Pt₄YSrSi₄ (No. 99) was studied in r2SCAN, where its average Bader charge of Sr equals 1.39 e, its average Bader charge of Y equals 1.82 e, its average Bader charge of Pt equals -1.68 e and its average Bader charge of Si equals 0.87 e.

Ba4LaRu3O12 (Cm) was studied in r2SCAN, where its average Bader charge of Ba equals 1.62 e, its average Bader charge of La equals 2.10 e, its average Bader charge of Ru equals 1.84 e and its average Bader charge of O equals -1.18 e.

Within r²SCAN+rVV10, Ba2CaTe3 (Fddd) is found to have an average Bader charge of Ba of 1.40 e, an average Bader charge of Ca of 1.50 e and an average Bader charge of Te of -1.43 e.

Within r2SCAN, Au₂Pd₈Rh (No. 12) is found to have an average Bader charge of Rh of 0.22 e, an average Bader charge of Pd of 0.02 e and an average Bader charge of Au of -0.18 e.